Computed values

mTASK gives orthorhombic Sc2PSbO8 in Cmmm an effective mass of electrons of 0.42 m_e. mBEEF predicts that orthorhombic SrAsP in Pna21 has an effective mass of electrons of 0.85 m_e. DFT-PBEsol predicts that monoclinic Sr2LuBiO6 in C2/m ((010) plane strained biaxially by +1.6%) (remark: doubtful) has an effective mass of electrons of 0.48 m_e. TASK predicts that tetragonal Be2HgZn2Te5 in I-4m2 (remark: doubtful) has an effective mass of electrons of 0.21 m_e.